DFT results

At the r²SCAN level, Al at an interstitial site in Ti3ZnN (Cmcm, No. 63) shows a change in the cell's net magnetic moment due to a single aluminum interstitial of 0.00 μ_B.
At the r²SCAN level, Al at an interstitial site in Hf2B3 (Cmcm, No. 63) shows a change in the cell's net magnetic moment due to a single aluminum interstitial of 0.00 μ_B.